According to HSE06, rhombohedral calcium tantalum oxide Ca3TaO6 [#148] (remark: the magnetic order is undecided) has a net magnetic moment μ of 0.10 μB per atom. At the r2SCAN level, orthorhombic barium gallium silicide Ba4Ga3Si [#25] shows a net magnetic moment μ of 0.00 μB per atom. At the r2SCAN level, HfCu2 [I4/mmm] (remark: the magnetic order is undecided) shows a net magnetic moment μ of 0.07 μB per atom. According to r2SCAN, fergusonite LuNbO4 [C2/c] has a net magnetic moment μ of 0.00 μB per atom. According to r2SCAN+rVV10, Ca2Pt2Ga [C2/c] has a net magnetic moment μ of 0.00 μB per atom. At the r2SCAN level, tetragonal intermetallic HfV2Al4 [#139] shows a net magnetic moment μ of 0.00 μB per atom. At the HSE06 level, SrAg2SiSe4 [I-42m] shows a net magnetic moment μ of 0.00 μB per atom. At the r2SCAN level, La3Si2O7Cl3 [P21] shows a net magnetic moment μ of 0.00 μB per atom. According to r2SCAN, monoclinic intermetallic Mg3Au6In [#11] has a net magnetic moment μ of 0.00 μB per atom. At the rev-vdW-DF2 level, Fe7Co2 [P-3m1] shows a net magnetic moment μ of 2.32 μB per atom. According to r2SCAN, trigonal cobalt aluminum silicide Co3Al2Si [#164] has a net magnetic moment μ of 0.25 μB per atom. According to r2SCAN, orthorhombic bismuth metasilicate [#63] has a net magnetic moment μ of 0.00 μB per atom. At the r2SCAN+rVV10 level, hexagonal lutetium palladium aluminum germanide Lu3PdAl3Ge2 [#189] shows a net magnetic moment μ of 0.00 μB per atom. According to r2SCAN+U, PbVTeO6 [P-31c] has a net magnetic moment μ of 0.00 μB per atom. According to r2SCANh, rhombohedral barium strontium oxide BaSrO2 [#166] has a net magnetic moment μ of 0.00 μB per atom. At the r2SCAN level, monoclinic Ag8 Ge7 P24 Si8 W1 [#8] (remark: the magnetic order is undecided) shows a net magnetic moment μ of 0.00 μB per atom. At the r2SCANh level, rhombohedral zinc germanate [#148] shows a net magnetic moment μ of 0.00 μB per atom. According to r2SCAN, tetragonal scandium zirconium nitride Sc4ZrN4 [#87] has a net magnetic moment μ of 0.00 μB per atom. At the HSE06 level, orthorhombic strontium gold tin sulfide SrAu2SnS4 [#23] shows a net magnetic moment μ of 0.00 μB per atom. According to r2SCAN+U, Y24Cu7VO48 [P1] (remark: the magnetic order is undecided) has a net magnetic moment μ of 0.00 μB per atom. At the r2SCAN+rVV10 level, tetragonal Cd1 Ge1 In2 N4 [#121] shows a net magnetic moment μ of 0.00 μB per atom. According to r2SCAN+rVV10, tetragonal yttrium aluminum nitride Y4Al2N [#139] has a net magnetic moment μ of 0.00 μB per atom. At the r2SCAN level, rhombohedral As2 Ba2 O8 Sr1 [#166] shows a net magnetic moment μ of 0.00 μB per atom. According to r2SCAN+rVV10, rhombohedral thallium bismuth selenide TlBi2Se4 [#166] has a net magnetic moment μ of 0.00 μB per atom.